compound  space group  case  functional  result  measured
Li2Mn4N3  P21/c, #14  -  r2SCAN  atomic volume 11 Å³/atom  -
KTaWO6  Ima2, #46  -  HSE06  computed lowest direct bandgap 4.98 eV  -
VCu63  Fm-3m, #225  non-spin-polarized  r2SCAN  heat of formation 0.0 eV/atom  -
Pb3ZnNb2O9  Cm, #8  -  r2SCAN  heat of formation -2.1 eV/atom  -
ZrTi2Ga5  I4/mmm  -  r2SCAN  net magnetic moment μ 0.0 μB per atom  -
AlNbO4  I41md, #109  -  HSE06  computed electronic band gap 3.7 eV  -
YPd4Si2  Pnma  (010) surface  r2SCAN  surface energy 1.4 J m-2  -
BaAl4O7  Pnma, #62  -  an optimally tuned hybrid (PBE-based)  tuned amount of Fock exchange in the short range 36.3 %; spatial spread of the Wannier orbital on which the hybrid functional is tuned 1.07 Å²  -
C40 CrSi2  -  (0001) surface, non-spin-polarized  LDA  E_vac − EF 4.5 eV  CrSi2 (P6222): work function = 3.7 eV
Sc3HgN  Pm-3m  (310) surface  r2SCAN  surface energy 1.9 J m-2  -
Ag2HgSnSe2S2  C2  (100) surface  r²SCAN+rVV10  semi-local DFT electron affinity (EA) 5.08 eV; semi-local DFT ionization potential (IP) 5.25 eV  -
scheelite-type LaAsO4  -  -  r²SCAN+rVV10  ρ_calc 5.83 g cm⁻³; energy above the convex hull of competing phases -203 meV/atom; cohesive energy 5.77 eV/atom  -